First-principles data

* single Hf adatom on a free-standing pristine 1T-HfS2 monolayer, initial adsorption site, periodic layer of 48 atoms per supercell: HSE06+rVV10 on r²SCAN+rVV10 geometries ε_HOMO relative to E_vac on the atom's side -4.95 eV, E_LUMO vs. vacuum level on the side with the atom -4.39 eV
* one Sb atom on free-standing monolayer h-BN with a Stone-Wales defect, where it lands from above, in a periodic sheet of 72 atoms: HSE06+rVV10 on r²SCAN+rVV10 geometries (remark: the atom heals the defect) ε_HOMO relative to E_vac on the atom's side -4.38 eV, E_LUMO vs. vacuum level on the side with the atom -3.15 eV
* one Cr atom on a free-standing 1H-WS2 sheet with a WS3 vacancy complex cut from the top side, three S neighbours of the missing W being absent, at its adsorption site for approach from above, sheet supercell of 77 atoms: r²SCAN+rVV10 ε_HOMO relative to E_vac on the atom's side -5.73 eV, E_LUMO vs. vacuum level on the side with the atom -5.29 eV
* single Cd adatom on a free-standing pristine 1T-HfSe2 monolayer, initial adsorption site, periodic layer of 48 atoms per supercell: HSE06+rVV10 on r²SCAN+rVV10 geometries ε_HOMO relative to E_vac on the atom's side -5.64 eV, E_LUMO vs. vacuum level on the side with the atom -4.80 eV
* one In atom on free-standing monolayer 1H-MoTe2 with O in place of one Te of the upper face, where it lands from above, in a periodic sheet of 63 atoms: HSE06+rVV10 on r²SCAN+rVV10 geometries ε_HOMO relative to E_vac on the atom's side -4.63 eV, E_LUMO vs. vacuum level on the side with the atom -3.71 eV
* one Ti atom on unsupported monolayer 1H-MoS2 with a 21.8° tilt boundary of pentagon-heptagon pairs, S-S bonded, initial adsorption site, periodic layer of 120 atoms per supercell: r²SCAN+rVV10 (remark: the cell has a second, opposite boundary) ε_HOMO relative to E_vac on the atom's side -5.51 eV, E_LUMO vs. vacuum level on the side with the atom -5.45 eV
* single Y adatom on a free-standing h-BN monolayer containing a single N vacancy, at its adsorption site for approach from above, sheet supercell of 71 atoms: HSE06+rVV10 on r²SCAN+rVV10 geometries ε_HOMO relative to E_vac on the atom's side -3.60 eV, E_LUMO vs. vacuum level on the side with the atom -2.56 eV
* single Cu adatom on a free-standing pristine 1T-ZrS2 monolayer, initial adsorption site, periodic layer of 48 atoms per supercell: HSE06+rVV10 on r²SCAN+rVV10 geometries (remark: the spin state depends on the k-mesh) ε_HOMO relative to E_vac on the atom's side -5.29 eV, E_LUMO vs. vacuum level on the side with the atom -4.98 eV
* free-standing monolayer h-BN with a four-atom hole (one B and its three neighbours), simulation cell: periodic layer of 68 atoms: r²SCAN+rVV10 HOMO energy relative to the vacuum level -6.24 eV, lowest unoccupied level relative to vacuum -2.05 eV
* one Cu atom on free-standing pristine monolayer WSe2 in the 1H phase, under 4% biaxial tension, initial adsorption site, periodic layer of 81 atoms per supercell: HSE06+rVV10 on r²SCAN+rVV10 geometries (remark: the spin state depends on the k-mesh) ε_HOMO relative to E_vac on the atom's side -4.29 eV, E_LUMO vs. vacuum level on the side with the atom -4.01 eV
* one manganese atom on an unsupported 1H-phase WS2 monolayer with one sulfur vacancy on the upper side, at its adsorption site for approach from above, sheet supercell of 80 atoms: HSE06+rVV10 on r²SCAN+rVV10 geometries ε_HOMO relative to E_vac on the atom's side -5.72 eV, E_LUMO vs. vacuum level on the side with the atom -3.93 eV
* one Au atom on free-standing monolayer h-BN with a four-atom hole (one N and its three neighbours) whose 6 rim atoms are replaced by O, where it lands, in a periodic sheet of 68 atoms: r²SCAN+rVV10 ε_HOMO relative to E_vac on the atom's side -4.94 eV, E_LUMO vs. vacuum level on the side with the atom -3.68 eV
* single Ta atom on S-deficient freestanding monolayer 1T-HfS2, one S atom removed from the top surface, at its adsorption site for approach from above, sheet supercell of 47 atoms: r²SCAN+rVV10 ε_HOMO relative to E_vac on the atom's side -5.31 eV, E_LUMO vs. vacuum level on the side with the atom -4.73 eV
* one Fe atom on suspended single-layer 1T-ZrS2 with a closest-spaced pair of V_S, one per face, initial adsorption site, periodic layer of 46 atoms per supercell: HSE06+rVV10 on r²SCAN+rVV10 geometries (remark: the spin state depends on the k-mesh) ε_HOMO relative to E_vac on the atom's side -5.26 eV, E_LUMO vs. vacuum level on the side with the atom -4.93 eV
* one Ca atom on free-standing monolayer 1H-WS2 with one S vacancy in the upper face, where it lands from above, in a periodic sheet of 80 atoms: r²SCAN+rVV10 ε_HOMO relative to E_vac on the atom's side -4.55 eV, E_LUMO vs. vacuum level on the side with the atom -3.79 eV
* one Ti atom on a free-standing 1H-WS2 sheet with a WS3 vacancy complex cut from the top side, three S neighbours of the missing W being absent, at its adsorption site for approach from above, sheet supercell of 77 atoms: HSE06+rVV10 on r²SCAN+rVV10 geometries ε_HOMO relative to E_vac on the atom's side -6.07 eV, E_LUMO vs. vacuum level on the side with the atom -5.25 eV